At the DFT (LDA) level, tetragonal TlLiI2 (P4/mmm) shows an electron band mass of 0.46 m0. At the DFT-r2SCAN level, orthorhombic In2GaAsSb2 (Imm2) ((010) biaxial strain, ε = +2.4%) shows an E_strain of 10.61 meV per atom and a mean biaxial stress (tension positive) of 2.267 GPa. At the DFT-r2SCAN level, rhombohedral In2GaAlS6 (R3) shows a directional harmonic mean hole mass ⟨1/mh*⟩⁻¹ of 0.698 m0. At the DFT-PBEsol level, CsLi2Sb (Fm-3m) shows a directional harmonic mean hole mass ⟨1/mh*⟩⁻¹ of 0.209 m0, an elastic stiffness constant C11 of 60.46 GPa, an elastic stiffness constant C12 of 4.35 GPa and an elastic stiffness constant C44 of -5.61 GPa. According to HSE06@PBE, a two-dimensional structure of PtS2 has an electron affinity χ of 4.41 eV. According to DFT-r2SCAN, orthorhombic ordered Zr0.5Ti0.5Si (Pmmm) (P = 8 GPa) has a DOS near EF (about ±0.2 eV) of 0.434 states/eV per atom and a mean Fermi velocity ⟨vF⟩ of 5.585 10⁵ m/s. According to DFT-PBE, tetragonal Ta2Nb2CuAgAl10 (I4/mmm) ((001) biaxial strain, ε∥ = +3%, ε⊥ = 0) has an E_strain of 25.66 meV per atom and a mean biaxial stress (tension positive) of 8.051 GPa. According to DFT-r2SCAN, tetragonal Mn3Fe3Sn2 (P4mm) has a magnetization M of 1.95 Bohr magnetons per atom.